Simulation summary

r2SCAN gives Ir replacing Ru in tetragonal Al3Ru2 (I4/mmm, No. 139) a Bader charge on Ir of -3.32 e, a magnetic moment on the Ir atom of 0 μB, a relaxation volume of 0.2 Å^3, a d_min(Ir-Al) of 2.53 Å and a d_min(Ir-Ru) of 3.02 Å.
r2SCAN gives an In atom (bonded to 5 O and 1 H; to 6 O without the defect; 2.33 Å from the defect) at an O vacancy holding one H (charge +1; as H on metal; the missing O was bonded to 4 In; nearest metals In at 2.1 Å, In at 2.3 Å, In at 2.3 Å, In at 2.5 Å and In at 3.1 Å) in amorphous 3:1:1 indium-gallium-zinc oxide (remark: such values missed their lab check, which had only other elements; a learned potential made the glass) a ¹¹⁵In nuclear quadrupole coupling constant (C_Q) of -236 MHz and an EFG asymmetry parameter η of 0.32.
ωB97X-D3(BJ) predicts that the transition state of the gas-phase abstraction Cu(dmap)2 + OH → Cu(CH3N(CH2)CH2CH(CH3)O)(dmap) + H2O (singlet path; dmap: 1-dimethylamino-2-propoxide) (remark: spin-contaminated) has a magnitude of the imaginary wavenumber of 1343 cm⁻¹, a q_Hirshfeld (first reactant fragment) of 0.16 e and an absolute net spin density on the first-reactant fragment of 0.59.
HSE06 on r2SCAN+rVV10 geometries gives (Ga, La)-codoped w-AlN with Ga on 4.17% and La on 4.17% of cation sites (σ = 0, Al44Ga2La2N48 SQS (one configuration), homogeneous P reversal, wurtzite → h-BN-like → inverted wurtzite) a calculated E_gap (at the transition state) of 3.91 eV.
LAK on r2SCAN geometries predicts that a Ga atom (bonded to 6 O; 3.34 Å from the defect) at interstitial H (charge -1; as H on metal; nearest metals Ga at 1.6 Å, Ga at 2.1 Å, In at 3.1 Å, Ga at 3.3 Å and Ga at 3.4 Å) in amorphous 1:4:1 indium-gallium-zinc oxide (remark: such values missed their lab check; a learned potential made the glass; usually not the lowest form at this charge; includes a lasting rearrangement of the glass) has a NQCC C_Q for Ga-71 of 12.2 MHz.
r2SCAN gives an Rh atom inserted into amorphous TiO2 (charge q = +3, average of all cells) (remark: a learned potential made the glass) a QTAIM charge of Rh at the start of migration of 1.40 e, a total magnetic moment in the initial state of migration of 0.0 μB, a closest-atom distance from Rh at the starting site for migration of 1.97 Å and a strain energy of the amorphous host at the initial state of the hop of 3.58 eV.
HSE06 on r2SCAN+rVV10 geometries gives a free-standing Hf0.5Zr0.5O2 slab (parent phase: polar orthorhombic Pca21, orientation: (101), cation layers: 4) (c-axis polarization, alternating hafnium and zirconium planes, uptake of 1 OH⁻ per 37 Å² on the positive face and as many H⁺ on the negative face) (remark: not checked against measurements; the bare film is only metastable) an E_ads per charge pair put on the faces of the bare film by taking up H2O (negative if favourable) of -2.464 eV.
DD-PBE0 on HSE06 geometries gives the complex formed by Lu replacing Hf and interstitial Cu in m-hafnium(IV) oxide (charge +1, spin 1/2, about C1 symmetry, nucleus: Cu with 4 O at 1.90 to 1.92 Å and 2 Hf at 2.55 Å, part of the defect and with the most spin) (remark: not checked against measurements) a ⁶³Cu NQCC (eQV_zz/h) of 14.1 MHz.
r2SCAN molecular dynamics gives one impact of a neutral 50 eV Ar atom on single-layer WSe2 nanosheet (perpendicular impact, aimed 1.12 Å laterally from a surface Se at the very top and 1.16 Å from a W atom 1.7 Å beneath the top, 0 K slab) (remark: not checked against measurements; a longer run might end differently; one trajectory, not a mean) a number of the slab's bonds left broken between the atoms that remain, after relaxing of 5 and a number of new slab bonds among the atoms that stay, after relaxing of 3.
r2SCAN gives an In atom (bonded to 5 O; 3.01 Å from the defect) at interstitial H (charge -1; as H on metal; nearest metals In at 1.9 Å, In at 2.0 Å, In at 3.0 Å, Zn at 3.5 Å and Zn at 3.6 Å) in amorphous 2:1:3 indium-gallium-zinc oxide (remark: such values missed their lab check, which had only other elements; a learned potential made the glass; usually not the lowest form at this charge; includes a lasting rearrangement of the glass; the sign means little, as η is near 1) a ¹¹⁵In nuclear quadrupole coupling constant (C_Q) of -198 MHz and an EFG asymmetry parameter η of 0.94.
r2SCAN gives C on Si's site next to C on Si's site in 4H-SiC (P63mc) (in its lowest form at each charge) (remark: not checked against measurements) a lowest principal elastic dipole moment at charge +2 and E_F = E_v (positive sign: defect expands the lattice) of -31.4 eV, a second-largest principal value of the elastic dipole tensor P_ij at q = +2 with the Fermi level at the valence band edge (positive sign for expansion) of -22.1 eV and a largest eigenvalue of the defect force-dipole tensor at charge +2, with the Fermi level at the valence band edge (positive when the defect expands the lattice) of -8.6 eV.
ωB97M(2) with measured sublimation enthalpies predicts that the reaction IrCp(CO)2(g) + 1/2 H2(g) → Ir(s) + CpH(g) + 2 CO(g) (remark: the same calculation in ωB97M-V missed its lab check) has a reaction enthalpy at 298 K of 1.57 eV.
B3LYP-D4/C-PCM with no outer waters predicts that [Ce(C6H15NO3)(H2O)5]³⁺ in aqueous solution (capped square antiprismatic, doublet, ligand bound by 3 alcohol OH and 1 amine N, protonated at coordinated alcohol O ×3; ligand, in any protonation state: triethanolamine) has a shortest bond length from Ce to the ligand's alcohol OH of 2.528 Å, a longest bond length from Ce to the ligand's alcohol OH of 2.579 Å, a distance from the Ce center to the coordinated amine nitrogen of 2.815 Å, a shortest Ce–OH2 bond length of 2.593 Å and a greatest cerium–oxygen bond length to an aqua ligand of 2.623 Å.
ωB97M-V//ωB97X-D3(BJ) predicts that gaseous WOCl3(NCMe) (name: (acetonitrile)trichlorooxotungsten) (remark: not checked against measurements) has an EA_ad (rearranged anion structure) of 2.53 eV.
B3LYP-D4/C-PCM with no outer waters gives aqueous [VF(OH)3(H2O)]⁻ (trigonal bipyramidal, triplet) a V-F distance of 1.962 Å, a V–O(hydroxo) bond length of 1.896 Å and a vanadium–water bond length of 2.202 Å.
RPBE on r2SCAN geometries predicts that dissolved Ga in TaN (P-62m) (rich limits set by the pure elements or spontaneous vacancies, ignoring other compounds) (remark: not checked against measurements; may not be converged with the cell's size; this route is in doubt) has an activation energy for interstitial diffusion at equilibrium under Ta-rich conditions, referenced to the most stable site of 7.52 eV and an activation energy for interstitial diffusion at equilibrium under N-rich conditions, referenced to the most stable site of 9.48 eV.
RPBE predicts that Sn diffusion along the coincident-site Rh(111)/Al2O3(0001) heterointerface (Al-terminated α-Al2O3) (3:1 lattice match, 30° rotation, strains of -2.2% and -2.2% in Al2O3) (remark: the same calculation in r2SCAN missed its lab check; an idealized interface; the cell's two interfaces act on each other across the thin layer) has an energy penalty for substitutional occupancy by Sn relative to its most stable state there of 0.00 eV.
ωB97M-V without VV10//ωB97X-D3(BJ) predicts that gaseous S(NHMe)(NEtMe) (name: (ethylmethylamido)(methylamido)sulfur) (remark: not checked against measurements) has an isotropic static electronic polarizability of 13.6 Å^3.
HSE06-D3(BJ)//r2SCAN+rVV10 gives the reaction SiH3(g) + H* → SiH4(g) (abstraction by a radical) at a surface Sn atom next to Ge on H-covered Ge(001)-2×1 (cell cross-section 2.56 nm² parallel to the surface) (remark: r2SCAN+rVV10 missed its lab check on barriers; no saddle was found) an overall activation energy, largest rise from any state to a later one, with desorption included of 0.33 eV.
r2SCAN+rVV10 predicts that a short-circuited metal-insulator-metal stack (metal: Pt(111), insulator: wurtzite Al0.67Sc0.33N(0001)) (8 cation planes thick, ordered alloy with zigzag chains of the rarer cation, fcc Pt strained to fit the film, abrupt single-domain model, with Ga in place of all the outermost cations at its top interface, polarized toward the top interface) (remark: not checked against measurements) has an out-of-plane E-field in the film (negative if depolarizing) of 2.8 MV/cm.
r2SCAN predicts that trigonal Al3Ni2 (P-3m1, No. 164) (Ni2Al3-type (D5₁₃), [2-1-10] uniaxial-stress tension) (remark: past the first instability in r2SCAN) has a stiffness of the softest long-wavelength acoustic mode at a tensile strain of 17.5% of 19.1 GPa and a stiffness of the softest long-wavelength acoustic mode at a tensile strain of 20% of 5.7 GPa.
r2SCAN-D4/SMD//B3LYP-D4 gives In–O bond rupture by aqueous H3PO4 attack on indium silicate modeled as the [In(OH)3–OSi(OH)3]⁻ cluster (3 additional explicit water molecules, 1 M etchant, alternative to the lowest pathway found, incoming group binds to the metal first) (remark: this method missed its lab check; a structure keeps a stray imaginary mode; the metal has fewer neighbors than in many solids, so may react far more easily than its film; the metal may hold too few waters; ωB97M-V's barriers on metals are below measured ones; forms with a further bridge, which can be much lower, were left out) an overall free-energy barrier ΔG‡ (25 °C, largest climb from the reactants or any earlier minimum) of 39.7 kJ mol⁻¹.
PBEsol on HSE06 geometries predicts that Ir replacing Ga in gallium monoarsenide (charge 0, spin 1, about Cs symmetry, nucleus: As with 4 Ga at 2.45 to 2.46 Å, 6.19 Å from the atom with the most spin, mean of 4 alike) (remark: the ground state is unsure; the isotropic part lacks core polarization; in a test radical the isotropic part was over 25% off the all-electron value) has an A_iso(⁷⁵As) of 39.2 MHz and an axial hyperfine interaction parameter b for ⁷⁵As (where A∥ = a + 2b) of 3.54 MHz.
rev-vdW-DF2 gives solid Ni(C8H16N3S2)2 (C8H16N3S2 has SMILES CCN(CC)C([S-])=NC(=S)N(C)C) (P21/c molecular crystal with 2 formula units in the primitive unit cell) a lowest non-acoustic phonon frequency at the Gamma point of 21 cm⁻¹.